Simulation summary

AuSbTe2 (R3m), -4.5% biaxial strain in the (11-20) plane, other dimensions held by DFT (PBE) -> mean nearest-neighbour distance 2.825 Å, min. Te–1NN distance 2.767 Å, longest Te–neighbour distance in the first coordination sphere 3.189 Å